Relaxed structures from a DFT study of the reaction Cu(iPr-amd)* + H* → Cu* + HiPr-amd* on Al-terminated θ-CuAl2(001) precovered with 16.4 H per nm²

They can include metastable forms and reference structures, such as a clean host or a free molecule. Learned potentials proposed many of the starting structures, and made any amorphous part.

A slab (Al80Cu30H30), relaxed in rev-vdW-DF2 with the first 60 atoms held:
140
Lattice="13.5152 0 0 0 13.5152 0 0 0 25" pbc="T T F"
Al 2.275 0.068 6
Al 5.474 0.428 6
Al 13.447 2.275 6
Al 3.131 2.635 6
Al 7.681 2.771 6
Al 10.88 3.131 6
Al 5.338 4.978 6
Al 8.537 5.338 6
Al 13.087 5.474 6
Al 2.771 5.834 6
Al 10.744 7.681 6
Al 0.428 8.041 6
Al 4.978 8.177 6
Al 8.177 8.537 6
Al 2.635 10.384 6
Al 5.834 10.744 6
Al 10.384 10.88 6
Al 0.068 11.24 6
Al 8.041 13.087 6
Al 11.24 13.447 6
Cu 0 0 7.218
Cu 9.461 1.352 7.218
Cu 5.406 2.703 7.218
Cu 1.352 4.055 7.218
Cu 10.812 5.406 7.218
Cu 6.758 6.758 7.218
Cu 2.703 8.109 7.218
Cu 12.164 9.461 7.218
Cu 8.109 10.812 7.218
Cu 4.055 12.164 7.218
Al 3.987 0.924 8.435
Al 7.186 1.284 8.435
Al 11.736 1.419 8.435
Al 1.419 1.779 8.435
Al 9.393 3.627 8.435
Al 12.591 3.987 8.435
Al 3.627 4.122 8.435
Al 6.826 4.482 8.435
Al 1.284 6.33 8.435
Al 4.482 6.69 8.435
Al 9.033 6.826 8.435
Al 12.232 7.186 8.435
Al 6.69 9.033 8.435
Al 9.889 9.393 8.435
Al 0.924 9.529 8.435
Al 4.122 9.889 8.435
Al 12.096 11.736 8.435
Al 1.779 12.096 8.435
Al 6.33 12.232 8.435
Al 9.529 12.591 8.435
Cu 0 0 9.653
Cu 9.461 1.352 9.653
Cu 5.406 2.703 9.653
Cu 1.352 4.055 9.653
Cu 10.812 5.406 9.653
Cu 6.758 6.758 9.653
Cu 2.703 8.109 9.653
Cu 12.164 9.461 9.653
Cu 8.109 10.812 9.653
Cu 4.055 12.164 9.653
Al 2.321 0.169 10.687
Al 5.547 0.403 10.701
Al 13.369 2.268 10.737
Al 7.704 2.855 10.785
Al 10.823 3.154 10.839
Al 8.51 5.36 10.823
Al 2.752 5.853 10.845
Al 0.392 7.942 10.819
Al 4.994 8.266 10.797
Al 8.131 8.539 10.831
Al 0.039 11.229 10.848
Al 11.195 13.371 10.799
Al 3.165 2.707 10.873
Al 13.061 5.404 10.937
Al 10.743 7.708 10.87
Al 2.645 10.368 10.861
Al 5.869 10.776 10.893
Al 10.377 10.831 10.85
Al 8.19 13.037 10.881
Al 5.367 4.934 10.971
Cu 9.479 1.385 12.095
Cu 5.406 2.678 12.112
Cu 6.72 6.793 12.094
Cu 2.663 8.131 12.099
Cu 12.098 9.504 12.14
Cu 8.131 10.794 12.068
Cu 13.442 13.487 12.071
Cu 1.323 3.971 12.164
Cu 10.818 5.486 12.165
Cu 4.1 12.088 12.162
Al 7.128 1.11 12.824
Al 1.756 12.106 12.874
Al 3.941 0.983 13.029
Al 11.831 1.448 13.018
H 2.207 4.993 13.039
Al 4.399 6.709 13.025
Al 9.011 6.95 13.049
Al 1.459 1.51 13.118
Al 0.791 9.485 13.118
Al 12.055 7.376 13.396
Al 3.861 9.887 13.39
Al 12.254 11.73 13.412
H 0.792 3.169 13.518
Al 3.656 3.852 13.508
H 10.555 4.694 13.543
H 5.584 9.598 13.464
Al 6.342 11.827 13.481
H 10.563 12.161 13.536
H 4.605 12.868 13.511
Al 9.517 3.264 13.601
H 7.911 3.787 13.563
Al 12.738 4.413 13.552
H 0.104 6.584 13.551
Al 10.038 9.794 13.553
H 8.363 10.636 13.599
H 12.022 2.857 13.893
Al 7.118 5.208 13.896
H 4.19 5.4 14.025
H 9.361 8.272 13.993
H 1.368 10.886 13.999
H 6.799 13.476 13.986
Al 9.835 0.073 14.128
Al 1.613 7.158 14.09
Al 6.337 8.229 14.059
H 8.611 5.979 14.458
H 4.834 7.544 14.538
H 11.379 0.706 14.564
H 0.796 8.63 14.626
H 11.573 7.479 14.92
H 3.456 9.953 14.939
H 12.751 11.67 14.931
H 3.274 3.321 14.971
H 10.355 10.273 15.046
H 6.168 11.363 14.997
H 9.757 2.881 15.144
H 12.861 4.84 15.08
H 6.247 5.057 15.22
H 7.249 8.45 15.338
H 2.165 6.453 15.4
H 8.945 13.306 15.408
